With MS0, we obtain for the (11-20) surface of SrCrF6 (space group R-3m) (7.1 Å film) an EA of 7.06 eV.